Se (space group Cmcm) / DFT-LDA / lowest optical phonon at the zone centre (negative if imaginary) 29.76 cm⁻¹
Ga₂Al₃P₅ (space group I4̄m2) / GGA-PBEsol / lowest optical phonon at the zone centre (negative if imaginary) 77.81 cm⁻¹ / mean lattice thermal conductivity at 300 K 35.81 W/(m K) / lattice thermal conductivity across the c axis at 300 K 41.61 W/(m K) / mean lattice thermal conductivity at 300 K with a single isotope of each element 36.48 W/(m K)
IrPtGeSi (space group Pmc2₁) / GGA-PBEsol / lowest optical phonon at the zone centre (negative if imaginary) 70.99 cm⁻¹ / electron-phonon coupling constant λ 0.281 / electrons' mean free path at 300 K 10.67 nm
Mg₄TeSe₃ (space group Pm3̄m) / r2SCAN meta-GGA / lowest optical phonon at the zone centre (negative if imaginary) 63.50 cm⁻¹